Compound, Space group, Case, Theory, Remark, Unpaired electrons (charge -1), Unpaired electrons (charge -2), Unpaired electrons (charge -3), "Local moment on the Pd atom (charge -1, in its PAW sphere) [μB]", "Local moment on the Pd atom (charge -3, in its PAW sphere) [μB]"
cristobalite-like GeSe2, I-42d, Pd on Ge's site, r2SCAN+rVV10, the spin is unsure, 1, 0.0, 1, 0.32, 0.34